DFT results

r2SCAN+rVV10 gives a single Au adatom on Hf(0001) (remark: this method missed its lab check on metal adatoms; the program warned about an electronic state; the slab's magnetism may be an artefact) an atomic adsorption energy with respect to the isolated atom (negative means binding) of -4.885 eV.

rev-vdW-DF2 gives a single P adatom on clean NiAl(110) (remark: not checked against measurements) an atomic adsorption energy with respect to the isolated atom (negative means binding) of -4.443 eV.

r2SCAN+rVV10 gives a lone Mg ad-atom on Rh(111) (remark: this method missed its lab check on metal adatoms; the slab's magnetism may be an artefact) an atomic adsorption energy with respect to the isolated atom (negative means binding) of -2.827 eV.

PBEsol gives a single Ti atom adsorbed on Cu(110) at a biaxial strain of −3% (remark: the same calculation in r2SCAN+rVV10 missed its lab check on metal adatoms; the adatom is metastable, as it's lower once it enters or rearranges the surface) an atomic adsorption energy with respect to the isolated atom (negative means binding) of -4.673 eV.

RPBE predicts that a single H adatom on W(100) (remark: not checked against measurements) has an atomic adsorption energy with respect to the isolated atom (negative means binding) of -3.090 eV.

PBEsol gives a single W adatom on Al(111) with In in a quarter of its top layer (remark: the same calculation in r2SCAN+rVV10 missed its lab check on metal adatoms; the adatom is metastable, as it's lower once it enters or rearranges the surface; functionals disagree on its spin; the added element's arrangement is assumed) an atomic adsorption energy with respect to the isolated atom (negative means binding) of -5.666 eV.

HSE06+D3(BJ)//r2SCAN+rVV10 predicts that a single Ag adatom on bare InP(110) (remark: the same calculation in r2SCAN+rVV10 missed its lab check on metal adatoms) has an atomic adsorption energy with respect to the isolated atom (negative means binding) of -1.785 eV.

r2SCAN+rVV10 gives a single Ti adatom on Ti(0001) under 1.5% biaxial tensile strain (remark: this method missed its lab check on metal adatoms) an atomic adsorption energy with respect to the isolated atom (negative means binding) of -4.088 eV.

PBEsol predicts that a single Pt adatom on 3% biaxially tensile-strained Ir(111) (remark: the same calculation in r2SCAN+rVV10 missed its lab check on metal adatoms) has an atomic adsorption energy with respect to the isolated atom (negative means binding) of -5.605 eV.

r2SCAN+rVV10 predicts that a lone Fe ad-atom on Mg(0001) (remark: this method missed its lab check on metal adatoms) has an atomic adsorption energy with respect to the isolated atom (negative means binding) of -2.179 eV.

PBEsol predicts that an isolated Mg adatom on fully H-terminated diamond(111), one H per top C atom (remark: the same calculation in r2SCAN+rVV10 missed its lab check on metal adatoms) has an atomic adsorption energy with respect to the isolated atom (negative means binding) of -0.077 eV.

r2SCAN+rVV10 gives a single Ir adatom on 3% biaxially tensile-strained Au(111) (remark: this method missed its lab check on metal adatoms; the adatom is metastable, as it's lower once it enters or rearranges the surface; functionals disagree on its spin) an atomic adsorption energy with respect to the isolated atom (negative means binding) of -4.009 eV.

rev-vdW-DF2 gives a single Mg adatom on bare CoSi2(111), ending in a Si-Co-Si trilayer (remark: the same calculation in r2SCAN+rVV10 missed its lab check on metal adatoms) an atomic adsorption energy with respect to the isolated atom (negative means binding) of -2.488 eV.

RPBE predicts that a single Ta adatom on clean TiC(100) (remark: the same calculation in r2SCAN+rVV10 missed its lab check on metal adatoms) has an atomic adsorption energy with respect to the isolated atom (negative means binding) of -4.955 eV.

r2SCAN+rVV10 gives an isolated Zn adatom on H-terminated 4H-SiC(0001) (one H per topmost Si) (remark: this method missed its lab check on metal adatoms) an atomic adsorption energy with respect to the isolated atom (negative means binding) of -0.095 eV.

HSE06+D3(BJ)//r2SCAN+rVV10 predicts that a single Si adatom on Si(100)-(2×1), with one Cl on each dimer atom (remark: not checked against measurements; the adatom is metastable, as it's lower once it enters or rearranges the surface; D3's coefficients switch near this geometry) has an atomic adsorption energy with respect to the isolated atom (negative means binding) of -2.143 eV.